First-principles data

Crystal & Space group & Case & Functional & Remark & Energy of formation [eV] \\
\hline
In5AlP6 & Pmm2 & neutral Al-on-P antisite (site 3 of 4), 24-atom cell, from the pure elements & PBEsol & doubtful & 2.62 \\
Al3 La2 Pt4 Sc1 & P-4m2, tetragonal & neutral Pt vacancy (VPt) (site 3 of 3), 30-atom cell, from the pure elements & rev-vdW-DF2 & doubtful: it includes the strain energy of another functional's geometry & 3.31 \\
Ag1 Pd1 & P-6m2, hexagonal & neutral Ag-on-Pd antisite defect (AgPd), 36-atom cell, Pd-rich & r²SCAN+SOC & - & 0.13 \\
Ga1 In3 N5 Sc1 & R3m, rhombohedral & neutral N vacancy (VN) (next to 3 In and 1 Sc), 30-atom cell, from the pure elements & r²SCAN+D3(BJ) & doubtful: it includes the strain energy of another functional's geometry & 2.16 \\